{"formula": "AgAuSe2", "sg": "P21/c", "xc": "DFT (r2SCAN)", "electric field gradient Vzz at Ag [×10²¹ V/m²]": -16.4, "asymmetry parameter of the electric field gradient at Ag": 0.49, "electric field gradient Vzz at Se [×10²¹ V/m²]": -22.2, "asymmetry parameter of the electric field gradient at Se": 0.69}
{"formula": "CeH8Pu2", "sg": "Immm", "xc": "DFT (r2SCAN)", "abs(m_spin) on Ce (SOC) [Bohr magnetons]": 0.92, "abs(m_spin) on Pu (SOC) [Bohr magnetons]": 4.24}
{"formula": "Ca3Ga8Mg3", "sg": "Immm", "xc": "DFT (r2SCAN)", "ρλ product along the least favorable axis [×10⁻¹⁶ Ω m²]": 36.4}
{"formula": "RuY2Zn2", "sg": "C2/m", "xc": "DFT (r2SCAN)", "E_f [eV atom⁻¹]": -0.37}
{"formula": "Ca2IrO4", "sg": "P-62m", "xc": "DFT (r2SCAN)", "mass per unit volume [g/cm³]": 6.65}
{"formula": "Cl7Na3Ru", "sg": "Cm", "xc": "r2SCAN+rVV10", "mh* along a [m_e]": 3.1, "m*h,b [m_e]": 5.4}
{"formula": "GaSn5Te6", "sg": "C2/m", "xc": "r2SCAN+rVV10", "average volume per atom [Å³/atom]": 30.5}
{"formula": "fairfieldite (Ca2Mn(PO4)2·2H2O)", "xc": "r2SCAN+U", "effective hole mass along a direction tilted 15° from the normal to the a–b plane [m_e]": 41}
{"formula": "CrF2SeSn", "sg": "P4/mmm", "xc": "DFT (r2SCAN)", "abs(m_spin) on Cr (SOC) [Bohr magnetons]": 3.05, "total spin magnetization with SOC [μB per formula unit]": 4.00}
{"formula": "Ag2Te3Ti", "sg": "P21/m", "xc": "r2SCAN+rVV10", "E_f [eV atom⁻¹]": -0.39}
{"formula": "BaCl8MnSr2", "sg": "P2/m", "xc": "r2SCAN+U+rVV10", "average Bader volume of Ba [Å3]": 27.5, "average Bader volume of Sr [Å3]": 19.1, "average Bader volume of Mn [Å3]": 11.7, "average Bader volume of Cl [Å3]": 34.5}
{"formula": "AgF6RbTi", "sg": "P312", "xc": "DFT (r2SCAN)", "occupation n_4p per Rb atom": 6.0, "VBM-referenced center of mass of the occupied Rb 4p partial DOS [eV]": -8.61, "occupation n_4d per Ag atom": 10, "VBM-referenced center of mass of the occupied Ag 4d partial DOS [eV]": -0.50, "occupation n_3d per Ti atom": 1.7, "VBM-referenced center of mass of the occupied Ti 3d partial DOS [eV]": -4.91}
{"formula": "CsCuK2S2", "sg": "Pnnm", "xc": "r2SCAN+rVV10", "electric field gradient Vzz at S [×10²¹ V/m²]": 4.09, "asymmetry parameter of the electric field gradient at S": 0.08, "absolute value of the nuclear quadrupole coupling constant of sulfur [MHz]": 6.86, "S NQR frequency ν_NQR (highest line) [MHz]": 3.43}
{"formula": "CaAl4O7", "sg": "C2/c", "xc": "DFT (r2SCAN)", "CB effective mass me* at 39° from the a* direction [m_e]": 0.46, "electron effective mass along the b axis [m_e]": 0.46, "electron mass 39° off the c-axis [m_e]": 0.47}
{"formula": "Cs2O8PdS2", "sg": "P-1", "xc": "DFT (r2SCAN)", "ΔE_hull [meV per atom]": 0.0, "energy of cohesion [eV atom⁻¹]": 4.25, "mass per unit volume [g/cm³]": 3.66}
{"formula": "Mg3Cu4", "sg": "I4/mmm", "xc": "DFT (r2SCAN)", "average Bader charge of Mg [e]": 1.31, "average Bader charge of Cu [e]": -0.98}
{"formula": "AsH3La2", "sg": "C2/m", "xc": "DFT (r2SCAN)", "E_f [eV atom⁻¹]": -1.03}
{"formula": "GeHf4Pt", "sg": "P4/mcc", "xc": "DFT (r2SCAN)", "Hf-5d N(EF) per eV per Hf atom": 1.01, "Pt-5d N(EF) per eV per Pt atom": 0.15, "Ge-4s N(EF) per eV per Ge atom": 0.036, "Ge-4p N(EF) per eV per Ge atom": 0.16}
{"formula": "Ag3Te3Y", "sg": "R-3", "xc": "r2SCAN+rVV10", "occupation n_4d per Ag atom": 9.9, "VBM-referenced center of mass of the occupied Ag 4d partial DOS [eV]": -4.35, "occupation n_4d per Y atom": 1.9, "occupation n_5s per Te atom": 1.8, "VBM-referenced center of mass of the occupied Te 5s partial DOS [eV]": -11.41, "occupation n_5p per Te atom": 4.7}
{"formula": "CdI6Np", "sg": "P-31m", "xc": "hybrid DFT (HSE06)", "calculated lowest direct bandgap [eV]": 1.97}
{"formula": "BiGa2In8", "sg": "C2/m", "xc": "DFT (r2SCAN)", "unscreened plasma energy of the conduction electrons [eV]": 6.73, "minimum unscreened plasma energy over polarizations [eV]": 6.57, "ħω of the lowest plasmon [eV]": 11.26, "−ε1/ε2 at 633 nm": 1.7, "solar energy absorption of an opaque layer [%]": 14, "daylight transmittance of a 10 nm film [%]": 13}
{"formula": "Cl6CsPuSr", "sg": "P-31c", "xc": "r2SCAN+rVV10 shifted to the HSE06 gap", "refractive index n (λ → ∞)": 1.56, "optical permittivity ε_opt": 2.43, "index of refraction n for 589 nm light": 1.58, "double refraction at long wavelengths": 0.018, "refractive-index anisotropy at 589 nm": 0.019, "νd": 56}
{"formula": "RbAgSeCl6", "sg": "P312", "xc": "r2SCAN+rVV10", "average Bader volume of Rb [Å3]": 28.8, "average Bader volume of Ag [Å3]": 19.7, "average Bader volume of Se [Å3]": 13.6, "average Bader volume of Cl [Å3]": 32.4}
{"formula": "cubic Ca3Cl3P", "xc": "r2SCAN+rVV10", "conduction-band effective mass [m_e]": 0.54}
{"formula": "CaO6Pb2U", "sg": "P21/c", "xc": "DFT (r2SCAN)", "ΔE_hull [meV per atom]": 61, "energy of cohesion [eV atom⁻¹]": 5.55, "mass per unit volume [g/cm³]": 8.32, "ΔHf (incl. SOC) [eV atom⁻¹]": -2.488}
{"formula": "Ni2RuY4", "sg": "C2/m", "xc": "DFT (r2SCAN)", "calculated band gap Eg [eV]": 0.00}
{"formula": "Ba2NpO6Rb2", "sg": "C2/m", "xc": "DFT (r2SCAN)", "abs(m_spin) on Np (SOC) [Bohr magnetons]": 0.95, "total spin magnetization with SOC [μB per formula unit]": 0.95}
{"formula": "C9H7ClN2O2", "sg": "P-1", "xc": "r2SCAN+rVV10", "conduction-band effective mass [m_e]": 5.30}
{"formula": "C7Lu4", "sg": "P21/c", "xc": "DFT (r2SCAN)", "Lu-5d N(EF) per eV per Lu atom": 0.023, "Lu-4f N(EF) per eV per Lu atom": 0.001, "C-2p N(EF) per eV per C atom": 0.018}
{"formula": "Br8K6V", "sg": "Fm-3m", "xc": "r2SCAN with spin–orbit coupling", "spin magnetization μ₀M [T]": 0.07}
{"formula": "AlCaLa", "sg": "R-3m", "xc": "DFT (r2SCAN)", "dNN(Al–Al) [Å]": 2.68, "La–Al nearest-neighbor distance [Å]": 3.14, "Ca–Al nearest-neighbor distance [Å]": 3.21}
{"formula": "B7FeTa3", "sg": "Cmcm", "xc": "DFT (r2SCAN)", "interband ε2 at 3 eV": 15, "interband ε2 at 5 eV": 9.8}